First-principles data

Compound; Case; Functional; Remark; Conduction band minimum below the vacuum level [eV]
Sc2Se2Te; sheet, -0.75% biaxial strain in its plane; GGA-PBE; doubtful; 4.94
Bi3SbTe6; sheet; GGA-PBE; -; 4.46
GeSc2Se4; sheet; r2SCAN+rVV10; doubtful; 4.98
TiSnF8 (titanium tin fluoride); sheet, -1% biaxial strain in its plane; HSEsol; -; 6.44
HfSnSSe3; sheet, +1.5% biaxial strain in its plane; GGA-PBE; doubtful; 5.77
GeSnSe4; sheet; HSE06+D3(BJ); -; 5.32
GaSBr; sheet; vdW-DF-cx; -; 4.84
SnHfS2Se2; sheet; HSE; doubtful: the step to a band edge, which was taken from another method's bands, may not hold here; 6.17